First-principles data

KBrCl2 [R-3m], on the lattice of RbBrCl2
functional: r2SCAN
calculated band gap: 2.55 eV